rhombohedral IrTi3Zr2 in R-3m; DFT-HSE06; E_f: -0.48 eV per atom
monoclinic Si7Sn in Cm, +1.6% equibiaxial strain in (001), other strain components zero; TASK; theoretical minimum direct band gap: 1.106 eV
kesterite copper cadmium germanium selenide; DFT-r2SCAN; V/N: 23.2 Å³ per atom
monoclinic AlSnTi4 in C2/m; DFT-PBEsol; frequency of the lowest Γ-point optical mode (negative values denote imaginary frequencies): 119.7 1/cm; total EPC strength λ: 0.254; 300 K electron mean free path: 5.463 nm
monoclinic AlAs4GaIn2 in Pm; HISS; V/N: 25.2 Å³ per atom
tetragonal AsGaHf in P4/nmm; mBEEF; near-Fermi-level density of states (DOS, window half-width ≈ 0.2 eV): 0.568 states/eV per atom
monoclinic AlInTe2 in Cm; MS1; average electron effective mass: 0.30 m0
monoclinic lead metaniobate in C2/m; DFT-HSE06 (remark: without LO-TO splitting); maximum zone-center phonon frequency (no LO-TO splitting): 860 1/cm